{"compound": "ordered In0.5Al0.5Cl3", "space_group": "No. 5", "system": "-0.5% biaxial strain in the (001) plane", "method": "vdW-DF-cx", "energy relative to the unstrained structure [meV/atom]": 0.270, "direction-averaged in-plane stress σ_ip (positive for tension) [GPa]": -0.362}